At the r²SCAN+rVV10 level, the reaction B-N + H2O → B-OH + H-N of one molecule with one B-N bond in amorphous Si28B24N54C8H10 cell representing SiBCN with 8 at.% H (at one 1.44 Å bond picked for a low product, with the attacked B bonded to 2 N and 1 C, and the leaving N to 1 H and 2 B at angles of 104° and 114° to the bond, in the product) (remark: the glass is a bond-switching model) shows a B–N distance (attacked atom to leaving atom) of 4.28 angstrom, a distance between the attacked B and the O of the molecule of 1.39 angstrom, a r(O_mol···H_transferred) of 4.43 angstrom and a N···H distance (leaving atom to transferred atom) of 1.01 angstrom. According to r²SCAN+rVV10, the reaction B-N + HF → B-F + H-N of one molecule with one B-N bond in amorphous sp²-bonded BN (at one 1.42 Å bond picked as typical, with the attacked B bonded to 3 N, and the leaving N to 3 B at angles of 102° and 115° to the bond, in the product) (remark: the glass is a bond-switching model; the molecule splits at another bond first; the attacked bond doesn't fully break) has a B–N distance (attacked atom to leaving atom) of 1.56 angstrom, a distance between the attacked B and the F of the molecule of 1.40 angstrom, a r(F_mol···H_transferred) of 2.35 angstrom and a N···H distance (leaving atom to transferred atom) of 1.03 angstrom.